{"formula": "MgHf3N4", "sg": "I4/mmm", "case": "+0.75% [001] uniaxial strain", "xc": "r2SCAN meta-GGA", "atomic volume [Å3/atom]": 11.2}
{"formula": "CaMgO4", "sg": "R-3", "case": "ordered P-1 structure with 50% unlike-atom pairs", "xc": "DFT (PBEsol)", "atomic volume [Å3/atom]": 11.2}
{"formula": "Cs2LiCoI6", "sg": "P-3m1", "xc": "PET-OMat-S (machine-learned potential)", "atomic volume [Å3/atom]": 41.4}
{"formula": "Li2Al2SeS3", "sg": "P1", "case": "P1 order with 58% unlike pairs", "xc": "DFT (PBEsol)", "remark": "doubtful: it relaxed to a cell whose proportions differ from the given one's by over 8%", "atomic volume [Å3/atom]": 20.3}
{"formula": "Si5C", "sg": "P2/m", "case": "-2.25% biaxial strain in the (001) plane", "xc": "GFN1-xTB (tight binding)", "atomic volume [Å3/atom]": 17.3}
{"formula": "Sc2GeO4", "sg": "R-3m", "xc": "DFT (PBEsol)", "atomic volume [Å3/atom]": 13.2}
{"formula": "Ni3Fe4", "sg": "I4/mmm", "xc": "DFT (PBEsol)", "atomic volume [Å3/atom]": 11.0}
{"formula": "MnNi7", "sg": "P-6m2", "xc": "HSE06 hybrid DFT", "remark": "doubtful", "atomic volume [Å3/atom]": 11.5}